Q: What does revTPSS give for rhombohedral Cu₃AsSe₃S (No. 160) (at p = 2 GPa)?
A: The calculated band gap is 0.00 eV.

Q: What does vdW-DF-cx give for tetragonal Mg₄GeS₅ (No. 79)?
A: The calculated band gap is 1.36 eV.

Task: estimate the LDA (VWN) result for orthorhombic Hf₂ZrN (No. 65).
Answer: calculated band gap 0.00 eV

Task: estimate the HSE06 result for tetragonal ScAu₄ (No. 87) (uniaxial strain ε = +0.8% along [110]).
Answer: calculated band gap 0.00 eV